DFT results

MgIn$_2$SeS$_3$ in P1, +1.2% [100] uniaxial strain by DFT-r2SCAN -> largest S–ligand distance in the first coordination shell 2.488 Å, mean transverse strain ε$_{trans}$ -0.434 %
MgPb$_5$SSe$_5$ in P2/m, (001) biaxial strain, ε = +1.5% by DFT-HSE06 -> largest S–ligand distance in the first coordination shell 3.033 Å, strain perpendicular to the (001) plane -1.437 %
ordered TiSnTe$_{1.5}$S$_{0.5}$Se$_2$ in P1 by DFT-HSE06 -> largest S–ligand distance in the first coordination shell 2.428 Å
PtS$_2$Cl$_2$ in C2/m, +1.6% [010] uniaxial strain by HSE06+D3 -> largest S–ligand distance in the first coordination shell 2.061 Å, mean transverse strain ε$_{trans}$ -0.426 %
S in C222$_1$, (001) biaxial strain, ε = +0.75% by HSE06+D3 -> largest S–ligand distance in the first coordination shell 2.005 Å, strain perpendicular to the (001) plane -0.256 %
YSF in Pnma, (001) biaxial strain, ε = -1% by DFT-r2SCAN -> largest S–ligand distance in the first coordination shell 3.049 Å, strain perpendicular to the (001) plane 0.411 %
ordered Cd$_{0.75}$Hg$_{0.25}$S$_{0.25}$Te$_{0.75}$ in Pm, under 6 GPa pressure by DFT-HSE06 -> largest S–ligand distance in the first coordination shell 2.525 Å, ΔV/V -10.31 %
bismuthinite (Bi$_2$S$_3$) in Pnma, (100) biaxial strain, ε = +1.5% by r2SCAN+D3(BJ) -> largest S–ligand distance in the first coordination shell 3.031 Å, strain perpendicular to the (100) plane -1.341 %